Simulation summary

bare RuAl(110), F atom (in CF; bonded to C) of reacted CF3 (split into CF (on Ru) and 2 × F (on Al and Ru)), coverage 1.00 per nm² by PBEsol ΔSCF on r²SCAN+rVV10 geometries (remark: its lab check passed, but had no case like this; other products may be lower) => core-level F 1s binding energy (from the Fermi level, calibrated to one measured line) 687.82 eV
the reaction Al(CH3)F2* → AlF2* + CH3* on Al/Ni-terminated NiAl(110) by rev-vdW-DF2 (remark: this method missed its lab check) => activation barrier from the adsorbed reactant 0.87 eV, energy of the transition state relative to the gas-phase reactant -0.87 eV
zinc-blende GeSi, Zn$_\text{Si}$ center, ordered alloy, lowest-energy configuration for each charge state by DFT (r2SCAN) (remark: not checked against measurements) => transition level above valence band (-1/-2) 0.26 eV, pressure coefficient of the transition level's height above the valence band (-1/-2) 1 meV/GPa, pressure coefficient of the transition level's depth below the conduction band (-1/-2) -19 meV/GPa
an isolated pair of neutral In and Lu atoms, lowest electronic state found by scalar-relativistic r²SCAN => energy of the next electron configuration found above the lowest (0.4 Å apart) 0.88 eV, energy of the next electron configuration found above the lowest (0.45 Å apart) 0.34 eV, energy of the next electron configuration found above the lowest (0.5 Å apart) 0.27 eV, energy of the next electron configuration found above the lowest (0.6 Å apart) 0.06 eV, energy of the next electron configuration found above the lowest (0.7 Å apart) 0.81 eV, energy of the next electron configuration found above the lowest (0.8 Å apart) 0.93 eV
amorphous InGaZnO$_{4}$ (a-InGaZnO$_{4}$), O atom (neighbours Ga at 1.83 Å (which has 4 O), Zn at 1.95 Å (4 O), In at 2.06 Å (5 O); 2.53 Å from the defect) at an O vacancy (charge 0; the missing O was bonded to 1 In and 2 Zn; nearest metals Zn at 1.9 Å, In at 1.9 Å, Zn at 2.3 Å, Ga at 2.8 Å and Ga at 3.0 Å) by HSE06 ΔSCF on r²SCAN geometries (remark: not checked against measurements; a learned potential made the glass) => core-level O 1s binding-energy shift (relative to its element's mean in the defect-free film) 0.17 eV
polar orthorhombic ZrO$_{2}$ (space group Pca2_1) with compensating V_O on 3.12% of O sites and Sr on 6.25% of cation sites, the dopants filling adjacent cation planes normal to the b axis in turn, no external stress, supercell composition Zr$_{30}$Sr$_{2}$O$_{62}$ by DFT (PBEsol) (remark: not checked against measurements) => lattice constant a 5.277 Å, lattice constant b 5.058 Å, lattice constant c 5.119 Å
Si–O bond cleavage in Si(OH)$_{3}$-OSiH$_{3}$ (SiO$_{2}$ cluster model) by HF with acetic acid in aqueous solution, associative route in 1 M pre-associated etchant with 3 extra explicit solvent waters by ωB97M-V/SMD//B3LYP-D4 (remark: this method missed its lab check) => Gibbs energy of the reactant complex relative to the separated reactants (25 °C) 20.2 kJ/mol, Gibbs energy of the first transition state relative to the separated reactants (Si-F forms, 25 °C) 46.2 kJ/mol, Gibbs energy of the first intermediate relative to the separated reactants (adduct, 25 °C) 37.2 kJ/mol, Gibbs energy of the third transition state relative to the separated reactants (2 H transfers, 25 °C) 44.7 kJ/mol, Gibbs energy of the third intermediate relative to the separated reactants (adduct, 25 °C) 38.2 kJ/mol, Gibbs energy of the product complex relative to the separated reactants (25 °C) 6.2 kJ/mol
wurtzite AlN (P63mc), As on Al's site, charge +2, no free-carrier scattering, averaged over directions by PBEsol (partly with r²SCAN force constants) + T-matrix and Boltzmann transport (remark: the same calculation in r2SCAN missed its lab check on dopants that give free carriers; the defect's scattering is probably a little low) => threshold defect concentration (lowering the lattice thermal conductivity at 300 K by 10%) 8.6e+18 cm⁻³, threshold defect concentration (lowering the lattice thermal conductivity at 300 K by 50%) 1.1e+20 cm⁻³